* CaSr3Pd in Fmm2: PBEsol mean density of states in a window of roughly ±0.4 eV centred on E_F 0.721 states/eV per atom
* Rb3AuSn4 (001) surface in No. 59, thickness t = 13.1 Å: PBEsol ionization potential (IP) 3.06 eV
* Pd2Au2Cu (110) surface in No. 12, thickness t = 3.5 Å: PBEsol surface energy γ 1.68 J/m²
* manganese aluminum germanide (MnAlGe) in No. 62, (100) surface plane, thickness t = 12.4 Å: PBEsol largest on-site spin moment 3.044 Bohr magnetons